DFT results

We ran r2SCAN+rVV10 on the etch step PF3(g) → F (on 1 Ti) + PF2 (on 1 O and 1 Ti) (PF3 breaking its P-F bond) on pristine anatase TiO2(001) (A = 1.28 nm² per surface cell) (remark: other bonds change too; the saddle covers only a later part of the step; the surface is metastable, as it has a lower form) and found that its Bader charge of the reacting Ti at the TS is 2.38 e, its Bader charge of the reacting O at the TS is -1.48 e, its Bader charge of the reacting P at the TS is 2.33 e and its Bader charge of the reacting F at the TS is -0.72 e.